First-principles data

According to r2SCAN+rVV10, rhenium(VII) oxide in P2₁2₁2₁ has an electron mass within layers of 4.1 m_e, an electron density of states mass of 9.8 m_e, an effective density of conduction states at 300 K of 7.6e+20 per cm³, a distance to the next conduction band of 0.00 eV, a hole mass of 9.0 m_e and a hole mass within layers of 7.0 m_e.
According to r2SCAN+rVV10, iridium(III) bromide in C2/m has an electron mass within layers of 1.9 m_e, an electron density of states mass of 2.4 m_e, an effective density of conduction states at 300 K of 9.2e+19 per cm³, a distance to the next conduction band of 0.07 eV, a hole mass of 1.6 m_e and a hole mass within layers of 1.3 m_e.
According to r2SCAN+rVV10, C₁₀H₈Ag₃ClN₂O₄S₂ in C2/c has an electron mass within layers of 4.9 m_e, an electron density of states mass of 5.8 m_e, an effective density of conduction states at 300 K of 3.5e+20 per cm³, a distance to the next conduction band of 0.00 eV, a hole mass of 2.4 m_e and a hole mass within layers of 1.6 m_e.
According to r2SCAN+rVV10, TcO3F in P21/c has an electron mass within layers of 4.6 m_e, an electron density of states mass of 6.4 m_e, an effective density of conduction states at 300 K of 4.1e+20 per cm³, a distance to the next conduction band of 0.00 eV, a hole mass of 5.9 m_e and a hole mass within layers of 5.7 m_e.
According to r2SCAN+rVV10, CaCdI4 in C2/m has an electron mass within layers of 0.46 m_e, an electron density of states mass of 1.2 m_e, an effective density of conduction states at 300 K of 3.4e+19 per cm³, a distance to the next conduction band of 1.54 eV, a hole mass of 1.5 m_e and a hole mass within layers of 3.6 m_e.
According to r2SCAN+rVV10, BiRhCl₆ in C2 has an electron mass within layers of 2.8 m_e, an electron density of states mass of 2.3 m_e, an effective density of conduction states at 300 K of 8.8e+19 per cm³, a distance to the next conduction band of 0.21 eV, a hole mass of 3.1 m_e and a hole mass within layers of 3.7 m_e.
At the r2SCAN+rVV10 level, C₁₂H₁₀O₁₂Pb₃ in C2/c shows an electron mass within layers of 4.4 m_e, an electron density of states mass of 3.1 m_e, an effective density of conduction states at 300 K of 1.3e+20 per cm³, a distance to the next conduction band of 0.01 eV, a hole mass of 17 m_e and a hole mass within layers of 13 m_e.
At the r2SCAN+rVV10 level, AlH₂P₃O₁₀·2H₂O in P2/c shows an electron mass within layers of 0.53 m_e, an electron density of states mass of 0.52 m_e, an effective density of conduction states at 300 K of 9.3e+18 per cm³, a distance to the next conduction band of 1.11 eV, a hole mass of 4.2 m_e and a hole mass within layers of 3.0 m_e.
At the r2SCAN+rVV10 level, Ag₂AsCl₅ in P1 shows an electron mass within layers of 1.1 m_e, an electron density of states mass of 2.0 m_e, an effective density of conduction states at 300 K of 7e+19 per cm³, a distance to the next conduction band of 0.09 eV, a hole mass of 1.2 m_e and a hole mass within layers of 0.77 m_e.
At the r2SCAN+rVV10 level, Eu(NO₃)₃ in P2₁/c shows an electron mass within layers of 10 m_e, an electron density of states mass of 11 m_e, an effective density of conduction states at 300 K of 9.2e+20 per cm³, a distance to the next conduction band of its spin of 0.00 eV, a distance to the conduction bottom of the other spin of 3.25 eV and a hole mass of 6.2 m_e.
At the r2SCAN+rVV10 level, Sb4O5F2 in P21/c shows an electron mass within layers of 2.4 m_e, an electron density of states mass of 5.9 m_e, an effective density of conduction states at 300 K of 3.6e+20 per cm³, a distance to the next conduction band of 0.00 eV, a hole mass of 0.77 m_e and a hole mass within layers of 1.0 m_e.
According to r2SCAN+rVV10, PaO2Br in Cmcm has an electron mass within layers of 11 m_e, an electron density of states mass of 16 m_e, an effective density of conduction states at 300 K of 1.6e+21 per cm³, a distance to the next conduction band of 0.00 eV, a hole mass of 1.3 m_e and a hole mass within layers of 1.7 m_e.